First-principles data

With r2SCAN+rVV10, we obtain for a neutral cadmium vacancy (VCd) in chalcopyrite cadmium silicon phosphide (μ_Cd at the Cd-rich limit) a defect formation energy of 3.2 eV.

Calculations on a neutral V vacancy in K2SrV4O12 (P4/nbm) (V-rich) with r2SCAN+U yield a defect formation energy of 10.4 eV.